[r²SCAN] V_N–H complex near the Si3N4/polar GaN interface, Si3N4/GaN interface 1, gallium-polar (0001) orientation of the GaN, 1.4 Å into the GaN (remark: one site in one model; the defect moves or rebonds away from this site; the passivant doesn't stay bonded at the defect; its depth differs with its charge; not checked against measurements): binding energy (positive if bound) relative to interstitial H 4.9 Å into the GaN (Fermi level at the CBM of GaN) = 1.76 eV